Simulation summary

[r²SCAN] Mo1 O6 V2(100) surface (space group #136), 9.3 Å thick film: surface energy γ = 0.5 J/m²